First-principles data

PBE predicts that Sr2SI2 [Ibam, no. 72] has a volume of 41 Å³ per atom.